First-principles data

ScRhGe in Pnma, No. 62, substitutional Hf on the Sc site, 1 in every 8 substituted | DFT-PBEsol | substitution energy: 0.34 eV
Sc4N2Se3 in C2/m, No. 12 | hybrid DFT (HSE06) | calculated band gap: 2.25 eV
HfRh6Sn in P4/mmm, Pb substituting for Sn, 1 in 4 | BEEF-vdW (remark: doubtful: it includes the strain energy of another functional's geometry) | substitution energy: 1.21 eV
Sc3Hf3MnSe2 in P-62m, No. 189 | MACE-MPA-0 (machine-learned potential) (remark: doubtful: it relaxed to a cell whose proportions differ from the given one's by over 8%) | formation energy: -0.71 eV/atom
CaHgBr2(11-20) in R-3m, No. 166, 14.5 Å slab | DFT-PBEsol | surface energy: 0.22 J/m2
AlGeO3 in P-31m, No. 162 | DFT (r2SCAN) | volume: 11.7 Å³/atom
monoclinic Pt3Si, substitutional Al on the Si site, 1 in every 8 substituted | vdW-DF3-opt1 | density of states within about 0.4 eV of the Fermi level: 0.376 states/eV per atom
PdCuSn4 in Fmmm, Cd substituting for Cu, 1 in 4 | optPBE-vdW | density of states within about 0.4 eV of the Fermi level: 0.413 states/eV per atom